Calculated properties

Task: estimate the hybrid DFT (HSE06) result for the point defect Sr_C in diamond (carbon) (q = +1, spin state 2S = 3) (remark: from a small supercell, whose images affect the defect strongly).
Answer: d_Sr–C (3 nearest C) 2.03 Å, Sr–C bond-stretching force constant (3 nearest C neighbours) 19.2 eV/Å², 4th shortest Sr–C interatomic distance 2.03 Å and Sr–C stretching force constant for the 4th nearest C atom 22.1 eV/Å²